Computed values

We ran OFR2 on In4GaAs3Sb2 [Imm2] and found that its density of states within about 0.2 eV of the Fermi energy is 0.551 states/eV per atom.

When CrV2MoN4 [P-3m1] (+2% biaxial strain in the (0001) plane) is calculated with LDA, the density of states within about 0.2 eV of the Fermi energy is 0.414 states/eV per atom.

When TaTiNb4Ge4 [P4/m] is calculated with r²SCAN, the density of states within about 0.2 eV of the Fermi energy is 0.505 states/eV per atom.

When silicon carbide (SiC) [P-4m2] (+1% biaxial strain in the (001) plane) is calculated with GGA-PBEsol, the density of states within about 0.2 eV of the Fermi energy is 0.255 states/eV per atom.

When ThPb [P4/mmm] is calculated with PBEsol+SOC, the density of states within about 0.2 eV of the Fermi energy is 0.612 states/eV per atom and the ⟨vF⟩ is 3.647 10⁵ m/s.

When Au7Pt2 [P-31m] is calculated with HSE, the density of states within about 0.2 eV of the Fermi energy is 0.310 states/eV per atom.

We ran HISS on IrCuZn6 [Pmm2] and found that its density of states within about 0.2 eV of the Fermi energy is 0.233 states/eV per atom.

When Cu5Zn4Al [P4/mmm] is calculated with HISS, the density of states within about 0.2 eV of the Fermi energy is 0.176 states/eV per atom.

When Ag5Si3 [C2/m] is calculated with HSE03, the density of states within about 0.2 eV of the Fermi energy is 0.292 states/eV per atom.

We ran LDA on Ta2NbB4 [Immm] and found that its density of states within about 0.2 eV of the Fermi energy is 0.274 states/eV per atom.

We ran r²SCAN on SnGe3C6 [R3m] and found that its density of states within about 0.2 eV of the Fermi energy is 0.159 states/eV per atom.

We ran r²SCAN on TiNb2C2 [P4/mbm] and found that its density of states within about 0.2 eV of the Fermi energy is 0.256 states/eV per atom.